DFT results

DFT (r2SCAN) predicts that Pt3Te2 in Cmcm has an E_f of -0.1 eV/atom.

DFT (r2SCAN) predicts that La2MoN3 in Immm has an E_f of -1.3 eV/atom.

DFT (r2SCAN) predicts that KLiMgTe2 in P3m1 has an E_f of -1.2 eV/atom.

DFT (r2SCAN) predicts that K3BN2 in P21/c has an E_f of -0.6 eV/atom.

DFT (r2SCAN) gives CuGe64 in R-3m an E_f of 0.0 eV/atom.

DFT (r2SCAN) gives TaFeP in Pnma an E_f of -0.7 eV/atom.

DFT (r2SCAN) predicts that MgTi4Co5 in P4/mmm has an E_f of -0.3 eV/atom.

DFT (r2SCAN) predicts that Mg8Hg3OsS12 in P1 has an E_f of -1.0 eV/atom.